Computed values

Within ωB97M(2) with measured sublimation enthalpies, the reaction Ir(acac)3(g) + 5/8 chd(g) → Ir(s) + 9/8 C6H6(g) + 29/8 CH3CHO(g) + 19/8 CH2CO(g) (acac: acetylacetonate, chd: 1,3-cyclohexadiene) (remark: the same calculation in ωB97M-V missed its lab check) is found to have a reaction enthalpy at 298 K of 4.40 eV.